Calculated properties

TM predicts that a neutral Ti self-interstitial in tetragonal Mg1 O8 Ti4 in I-4m2, no. 119 (26-atom supercell, referenced to the pure elements) (remark: doubtful: it includes the strain energy of another functional's geometry) has a defect formation energy of -1.3 eV.

PET-OMat-S (machine-learned potential) predicts that a neutral Co vacancy (13-fold site) in Ti5Co6Cu in C2/m (24-atom cell, from the pure elements) has a defect formation energy of 0.8 eV.

LAK gives a neutral vanadium antisite on the Ru site in cubic Ru1 Ti1 V2 in F-43m, no. 216 (32-atom supercell, referenced to the pure elements) (remark: doubtful: it includes the strain energy of another functional's geometry) a defect formation energy of 1.3 eV.

rev-vdW-DF2 predicts that a neutral Cd vacancy (site 3 of 7) in Cd7ZnSeTe7 in R3m (48-atom cell, from the pure elements) (remark: doubtful: it includes the strain energy of another functional's geometry) has a defect formation energy of 2.0 eV.

r²SCAN predicts that a neutral Ga self-interstitial in hexagonal Ga2 Ni1 Zr6 in P-62m, no. 189 (27-atom supercell, referenced to the pure elements) (remark: doubtful) has a defect formation energy of 0.8 eV.

GGA-PBEsol predicts that a neutral vanadium monovacancy (site 2 of 2) in monoclinic Mn1 O8 V3 in C2, no. 5 (24-atom supercell, referenced to the pure elements) (remark: not the ground state; doubtful) has a defect formation energy of 6.6 eV.

PET-OMat-S (machine-learned potential) predicts that neutral C at an interstitial site in tetragonal Cu3 Sn1 in I4/mmm, no. 139 (Sn-rich limit, 32-atom supercell) has a defect formation energy of 2.8 eV.

r2SCAN-L predicts that a neutral Sc monovacancy (site 2 of 3) in monoclinic ordered Sc0.5Al0.5N in P2/m, no. 10 (32-atom supercell, referenced to the pure elements) (remark: doubtful: it includes the strain energy of another functional's geometry) has a defect formation energy of 8.9 eV.